Computed values

dangling bond on a Ga atom bonded to three N, with H added, near the interface of Si3N4 on the polar orientations of GaN, 0.6 Å into the GaN from its (0001) gallium-face interface with Si3N4 (interface 1) by HSE (remark: one site in one model; a lower structure may be missing; not checked against measurements) → H binding energy, interstitial reference 4.9 Å into the GaN (positive = bound), E_F at the GaN midgap 0.26 eV